Calculated properties

We ran vdW-DF3-opt1 on the (100) surface of BaSO₄ [Pnma, orthorhombic] (13.3 Å thick film) (remark: doubtful: it includes the strain energy of another functional's geometry) and found that its surface energy γ is 0.8 J/m2. We ran DFT (PBEsol) on the (110) surface of Mg₂AuAg [Fm3̄m, cubic] (9.2 Å thick film) and found that its N(E) within ~0.2 eV of E_F is 0.346 states/eV per atom. When a neutral Zr-on-Y antisite defect (ZrY) in YZrN₂ [P4/mmm, tetragonal] (32-atom supercell, elemental reference states) is calculated with DFT (PBEsol), the E_form is -0.3 eV. We ran hybrid DFT (HSE06) on a neutral N interstitial defect (Nᵢ) in Y₂RhGa₆ [P3̄, trigonal] (periodic cell with 27 atoms) and found that its N(E) within ~0.4 eV of E_F is 0.335 states/eV per atom.